DFT results

HfMoCO [P3m1], on the lattice of HfMoCN by DFT-LDA -> density of states within about 0.2 eV of the Fermi energy 0.410 states/eV per atom, average Fermi velocity 2.601 10⁵ m/s
TiPb2TaO6 [Fm-3m] by r2SCAN meta-GGA -> density of states within about 0.2 eV of the Fermi energy 0.298 states/eV per atom